Computed values

Compound; Space group; Theory; ΔEf [eV/atom]
NiGaF5; C2; r²SCAN+U; -2.64
AgS6Sb2Ta; P21/c; r²SCAN+rVV10; -0.54